Task: estimate the the RPA on the spins' coupling (on r2SCAN+U's orbitals) result for trigonal Al$_4$V$_2$O$_9$ (P$\bar{3}$c1) (remark: too small to rank the orders).
Answer: E$_{AFM}$ − E$_{FM}$ (RPA) -2 meV per magnetic atom

Q: What does the RPA on the spins' coupling (on r2SCAN+U's orbitals) give for monoclinic MnSc$_2$Se$_2$S$_2$ (Cm)?
A: The E$_{AFM}$ − E$_{FM}$ (RPA) is -7 meV per magnetic atom.

Q: What does the RPA on the spins' coupling (on r2SCAN+U's orbitals) give for orthorhombic Cs$_2$CoO$_3$ (Cmce)?
A: The E$_{AFM}$ − E$_{FM}$ (RPA) is -227 meV per magnetic atom and the exchange coupling J through a single anion (RPA) is -113.7 meV.

Task: estimate the the RPA on the spins' coupling (on r2SCAN+U's orbitals) result for Mn7F16 (R-3).
Answer: E$_{AFM}$ − E$_{FM}$ (RPA) -6 meV per magnetic atom